Simulation summary

crystal & space group & method & result & experiment \\
\hline
orthorhombic YCo$_{2}$Cu$_{3}$ & Cmmm, No. 65 & PBEsol & theoretical density 8.05 g/cm3; formation energy ΔE$_{cp}$ relative to the most competing phases 60 meV/atom; DOS at the Fermi level 0.65 per eV per atom & - \\
triclinic BBi & P$\bar{1}$, No. 2 & r2SCAN+rVV10 & theoretical density 8.60 g/cm3; formation energy ΔE$_{cp}$ relative to the most competing phases 150 meV/atom; atomization energy per atom 4.27 eV/atom; DOS at the Fermi level 0.21 per eV per atom & - \\
FeP3N6 & C2 & r2SCAN+rVV10 & theoretical density 3.47 g/cm3; formation energy ΔE$_{cp}$ relative to the most competing phases -29 meV/atom; atomization energy per atom 4.87 eV/atom & - \\
LaAlGe3 & R3m & r2SCAN & theoretical density 5.28 g/cm3; atomization energy per atom 4.29 eV/atom; DOS at the Fermi level 0.064 per eV per atom & - \\
monoclinic In$_{2}$RuO$_{6}$ & P2/c, No. 13 & r2SCAN & theoretical density 6.89 g/cm3; formation energy ΔE$_{cp}$ relative to the most competing phases 84 meV/atom; atomization energy per atom 4.47 eV/atom & - \\
YHf3N3 & P21/m & r2SCAN & theoretical density 11.29 g/cm3; formation energy ΔE$_{cp}$ relative to the most competing phases 10 meV/atom; atomization energy per atom 7.07 eV/atom; DOS at the Fermi level 0.29 per eV per atom & - \\
L11 PtCu & R-3m & r2SCAN & theoretical density 15.77 g/cm3; formation energy ΔE$_{cp}$ relative to the most competing phases -24 meV/atom; atomization energy per atom 4.97 eV/atom; DOS at the Fermi level 0.38 per eV per atom & PtCu (hongshiite, R-3m): density = 15.75 g/cm³ \\
TiNbAsSe & Pmc21 & PBEsol & theoretical density 7.11 g/cm3; formation energy ΔE$_{cp}$ relative to the most competing phases 95 meV/atom; DOS at the Fermi level 0.50 per eV per atom & - \\
triclinic PbAu$_{2}$O$_{5}$ & P$\bar{1}$, No. 2 & r2SCAN+rVV10 & theoretical density 9.02 g/cm3; formation energy ΔE$_{cp}$ relative to the most competing phases 183 meV/atom; atomization energy per atom 3.50 eV/atom & - \\
monoclinic Cu$_{2}$Au$_{2}$TiO$_{4}$ & P2$_{1}$, No. 4 & r2SCAN+U & theoretical density 9.52 g/cm3; formation energy ΔE$_{cp}$ relative to the most competing phases 95 meV/atom; DOS at the Fermi level 0.10 per eV per atom & - \\
RhVOF4 & P-1 & r2SCAN+U & theoretical density 4.87 g/cm3; formation energy ΔE$_{cp}$ relative to the most competing phases 23 meV/atom & - \\
monoclinic Cu$_{2}$Mo$_{2}$S$_{5}$ & P2$_{1}$/c, No. 14 & r2SCAN+rVV10 & theoretical density 5.13 g/cm3 & - \\